DFT results

Calculations on CsUAuSe$_{3}$ [Cmcm] with TM yield a net moment of 0.33 μB per atom.
With LDA, we obtain for Ta2Pt9Ni [P4/mmm] a net moment of 0.04 μB per atom.
Measurements on MnAu2 (I4/mmm) find a saturation moment per atom of 1.13 μB (tetragonal, in a saturating field, field-induced ferromagnetic state, fields up to 300 kOe, pulsed-field magnetization). Calculations on MnAu$_{2}$ [I4/mmm] with MS-B86bl yield a net moment of 1.38 μB per atom.
Calculations on CrPt$_{5}$P [P4/mmm] (ferromagnetic (100) planes stacked antiferromagnetically) with LDA yield a net moment of 0.00 μB per atom.
Calculations on Fe$_{3}$Ni$_{5}$ [R$\bar{3}$m] ((0001)-plane biaxial strain: -0.8%) with PBEsol yield a net moment of 1.31 μB per atom.
Calculations on Fe2Co5Ni5 [C2/m] with PBEsol yield a net moment of 1.37 μB per atom.
Calculations on CoFe$_{3}$PdNi$_{3}$ [Imm2] with PBEsol yield a net moment of 1.52 μB per atom.
With OFR2, we obtain for CrC$_{2}$ [P6/mmm] (lattice fixed to that of CrB$_{2}$) a net moment of 0.79 μB per atom.
With HISS, we obtain for FeCo$_{4}$Cu$_{8}$ [C2/m] (P = 8 GPa) a net moment of 0.87 μB per atom.
Calculations on Rb$_{2}$AgCrI$_{6}$ [P$\bar{3}$m1] (ferromagnetic (0001) planes stacked antiferromagnetically) with r²SCAN yield a net moment of 0.00 μB per atom.
Calculations on MnPt$_{9}$Au$_{2}$ [P4/mmm] ((100)-plane biaxial strain: +0.75%) with r²SCAN yield a net moment of 0.44 μB per atom.
With PBEsol+SOC, we obtain for HfCo$_{6}$Sn [P4/mmm] a net moment of 0.71 μB per atom.
Calculations on SrMnSn$_{3}$ [Pm$\bar{3}$m] with r²SCAN (remark: not the ground state) yield a net moment of 0.00 μB per atom.
Calculations on Ni$_{3}$O [P6$_{3}$22] (lattice fixed to that of Ni$_{3}$N) with r²SCAN yield a net moment of 0.68 μB per atom.
Calculations on FePd$_{2}$Ni [P2/m] with revTPSS yield a net moment of 1.11 μB per atom.
Calculations on MnAlSn [P4/nmm] (up-down-up-down spin configuration) with PBEsol yield a net moment of 0.00 μB per atom.
With TPSS, we obtain for NbTi$_{2}$O$_{6}$ [P$\bar{3}$1m] a net moment of 0.09 μB per atom.
Calculations on ordered Cs$_{1.5}$Rb$_{0.5}$IrClBr$_{5}$ [Pmm2] (P = 4 GPa) with PBEsol (remark: doubtful: the smearing may have much effect on the result) yield a net moment of 0.09 μB per atom.
As measured, unstrained UPt (CrB type, Cmcm) has a saturation moment per atom of 0.113 μB. With TM, we obtain for UPt [Cmcm] ((001)-plane biaxial strain: +1.2%) (remark: doubtful: a label or description may not fit the structure that was computed) a net moment of 0.60 μB per atom.
Calculations on Mn$_{2}$FeCoC$_{4}$ [I$\bar{4}$] with PBEsol yield a net moment of 0.12 μB per atom.
Calculations on Ni$_{9}$AuPb$_{2}$ [P4/mmm] with r²SCAN yield a net moment of 0.22 μB per atom.
With LDA, we obtain for TiCo$_{4}$Cu [F$\bar{4}$3m] (remark: doubtful) a net moment of 0.60 μB per atom.
Calculations on C$_{14}$H$_{8}$Fe$_{2}$N$_{6}$O$_{4}$S$_{4}$ [P$\bar{1}$] with HSE06+D3 yield a net moment of 0.05 μB per atom.
With r²SCAN, we obtain for Fe$_{2}$NiB [I$\bar{4}$] ([001] axis strained uniaxially by -0.5%) a net moment of 1.38 μB per atom.